Computed values

| formula | symmetry | system | theory | remark | result |
|---|---|---|---|---|---|
| Sr2GeO4 | I4/mmm | - | PBEsol | - | B_0 129 GPa |
| CoNi₂Sn₄ | R-3m | - | r²SCAN | - | E_form -0.07 eV per atom |
| Mg₂HgCdTe₄ | P3m1 | - | mBEEF | - | hole conductivity effective mass (directional harmonic mean) 0.200 m_e; median optical transition energy 4.582 eV |
| WPt3 | R-3m | - | HISS | doubtful | mean carrier speed at the Fermi energy 7.505 10⁵ m/s |
| Pb5SnS5Se | Pm | +2% uniaxial strain along [100], other dimensions held | MS-PBEl | - | elastic strain energy 1.618 meV per atom; applied uniaxial stress (σ > 0 for tension) 0.816 GPa |
| InAsSTe₂ | Imm2 | at the lattice parameters of InSbSTe₂ | PBEsol | doubtful | D(E) averaged from about 0.2 eV below to about 0.2 eV above E_F 0.489 states/eV per atom |
| Na₅AgAs₂S₈ | Pm | uniaxial strain ∥ [010]: -1.5% | PBEsol | - | atomic volume 25.2 Å³/atom |
| CsRbMg₂Bi₂ | P4mm | - | HSE06 | doubtful: it includes the strain energy of another functional's geometry | E_form -0.57 eV per atom |
| rhombohedral BaBiO₃ | - | - | PBEsol | doubtful: the gap is so narrow that the bands may be crossed or inverted | calculated direct gap E_g,dir 0.920 eV |
| C₁₄H₁₀Al₂Cl₄O₄ | P-1 | - | r²SCAN+D3(BJ) | without LO-TO splitting | highest phonon wavenumber at q = 0 (without LO–TO splitting) 3212 cm-1 |
| Pd2CdAuZn | Cmcm | - | PET-OMat-S (machine-learned potential) | without LO-TO splitting | highest phonon wavenumber at q = 0 (without LO–TO splitting) 208 cm-1 |
| Co₂Pt | Cmcm | uniaxial strain ∥ [100]: -2.4% | LDA | - | elastic strain energy 5.570 meV per atom; applied uniaxial stress (σ > 0 for tension) -6.405 GPa |
| CsKZn₂Bi₂ | P-3m1 | - | BLYP | - | B_0 21 GPa |
| Ti2Fe7 | Fmmm | - | EAM (force field) | - | Hill shear modulus 68.38 GPa; polycrystalline Young's modulus (Hill) 180.5 GPa; ν (Hill average) 0.320; polycrystalline longitudinal sound velocity 6.086 km/s; v_t (polycrystal) 3.133 km/s; Debye temperature from elastic constants 445.5 K |
| C₄H₅F₂NO₂ | P2₁/c | pressurized to 3 GPa | r²SCAN | doubtful | hole conductivity effective mass (directional harmonic mean) 7.179 m_e |
| Pt₅ZnP | P4/mmm | pressurized to 10 GPa | r²SCAN | - | volumetric change -3.791 % |